First-principles data

Q: What does r2SCAN+rVV10 give for monoclinic barium gadolinium iodide BaGdI<sub>5</sub> (C2/c)?
A: The magnetization M is 0.00 μB/atom.

Q: What does r2SCAN+U give for antifluorite K<sub>2</sub>O (Fm-3m)?
A: The magnetization M is 0.00 μB/atom.

Task: estimate the r²SCAN result for CsCl-type MnHg (Pm-3m).
Answer: magnetization M 0.00 μB/atom

Q: What does r2SCAN+U+rVV10 give for MnPO4·H2O (C2/c)?
A: The magnetization M is 0.00 μB/atom.

Q: What does r2SCAN+rVV10 give for tetragonal Sr-Ag-Bi compound SrAgBi<sub>2</sub> (I4/mmm)?
A: The magnetization M is 0.00 μB/atom.

Task: estimate the r2SCAN+U result for trigonal Li<sub>2</sub>CoO<sub>4</sub> (P-3m1).
Answer: magnetization M 0.14 μB/atom

Q: What does GGA-PBE give for trigonal zinc fluoride ZnF<sub>2</sub> (P-3m1)?
A: The magnetization M is 0.00 μB/atom.

Q: What does r2SCAN+U give for Lu2CoIrO6 (P21/c)?
A: The magnetization M is 0.20 μB/atom.

Q: What does r²SCAN give for monoclinic calcium molybdenum oxide Ca<sub>2</sub>MoO<sub>4</sub> (C2/m)?
A: The magnetization M is 0.00 μB/atom.

Task: estimate the r2SCAN+U result for LiNiRuO4 (Imma).
Answer: magnetization M 0.14 μB/atom

Q: What does r²SCAN give for orthorhombic Th-Ni-Al compound ThNi<sub>4</sub>Al (Cmmm)?
A: The magnetization M is 0.00 μB/atom.

Q: What does r²SCAN give for hexagonal gadolinium beryllium boride GdBeB (P-6m2)?
A: The magnetization M is 2.45 μB/atom.

Q: What does r2SCAN+rVV10 give for monoclinic molybdenum technetium chloride MoTcCl<sub>7</sub> (C2/m)?
A: The magnetization M is 0.00 μB/atom.

Q: What does r2SCAN+U give for rhombohedral sodium manganese chromium bromide NaMnCrBr<sub>6</sub> (R3)?
A: The magnetization M is 0.89 μB/atom.

Task: estimate the r2SCAN+rVV10 result for cubic NaCs<sub>2</sub>SbF<sub>6</sub> (Fm-3m).
Answer: magnetization M 0.00 μB/atom

Task: estimate the r2SCAN+rVV10 result for tetragonal cesium zinc manganese telluride Cs<sub>2</sub>ZnMn<sub>2</sub>Te<sub>4</sub> (P4<sub>2</sub>/nnm).
Answer: magnetization M 0.00 μB/atom

Q: What does GGA-PBE give for orthorhombic Ca-Mg-Pb compound CaMgPb (Pnma)?
A: The magnetization M is 0.00 μB/atom.

Q: What does GGA-PBE give for Fe2NiPd (P4/mmm)?
A: The magnetization M is 1.64 μB/atom.

Task: estimate the GGA-PBE result for Cs2AgP (Cmcm).
Answer: magnetization M 0.00 μB/atom

Q: What does GGA-PBE give for beta-SrCN<sub>2</sub> (R-3m)?
A: The magnetization M is 0.00 μB/atom.

Q: What does r2SCAN+rVV10 give for cubic thallium rhenium fluoride Tl<sub>2</sub>ReF<sub>6</sub> (Fm-3m)?
A: The magnetization M is 0.00 μB/atom.

Task: estimate the r²SCAN result for ZrMoP (Pnma).
Answer: magnetization M 0.00 μB/atom

Q: What does r²SCAN give for cubic Na-Ca-Cd compound NaCaCd<sub>4</sub> (F-43m)?
A: The magnetization M is 0.00 μB/atom.

Q: What does r2SCAN+U give for triclinic manganese chromium oxide MnCrO<sub>4</sub> (P1) (remark: the magnetic order is undecided)?
A: The magnetization M is 0.83 μB/atom.
When Mn0.5Cr0.5O2 (alloy, orthorhombically distorted rutile, CaCl2 type, Pnnm) is measured, the saturation moment per atom is 0.107 μB.

Task: estimate the r2SCAN+rVV10 result for SrHf2O4F2 (P21/c).
Answer: magnetization M 0.00 μB/atom

Q: What does r²SCAN give for orthorhombic NaSi<sub>2</sub>O<sub>4</sub>(OH)·H<sub>2</sub>O (Fdd2)?
A: The magnetization M is 0.00 μB/atom.

Task: estimate the r2SCAN+U result for Cs3Co2O5 (Pm) (remark: the magnetic order is undecided).
Answer: magnetization M 0.10 μB/atom

Q: What does r²SCAN give for beta-GaLiO<sub>2</sub>?
A: The magnetization M is 0.00 μB/atom.

Task: estimate the r²SCAN result for tetragonal lithium magnesium osmium hydride LiMg<sub>2</sub>OsH<sub>5</sub> (I4mm).
Answer: magnetization M 0.00 μB/atom

Q: What does GGA-PBE give for cubic Sc<sub>3</sub>SiN (Pm-3m)?
A: The magnetization M is 0.00 μB/atom.

Q: What does r²SCAN give for YOs2C2 (P-3m1)?
A: The magnetization M is 0.00 μB/atom.

Task: estimate the r²SCAN result for tetragonal ordered Sr<sub>0.5</sub>Ca<sub>1.5</sub>Pb (I-42d).
Answer: magnetization M 0.00 μB/atom